First-principles data

Task: estimate the DD-RSH-CAM result for potassium at the aluminum position (K_Al) in Al7BN8 [Cm, monoclinic] (ordered alloy, Wyckoff position 4b, coordinated by 4 N at an average distance of 1.90 Å).
Answer: distance from the K atom to its nearest neighbour, N (charge +4) 2.43 Å, displacement of the K atom from the lattice site (charge +4) 1.84 Å, distance from the K atom to its nearest neighbour, N (charge +2) 2.22 Å, displacement of the K atom from the lattice site (charge +2) 0.98 Å, distance from the K atom to its nearest neighbour, N (charge -1) 2.28 Å and displacement of the K atom from the lattice site (charge -1) 0.36 Å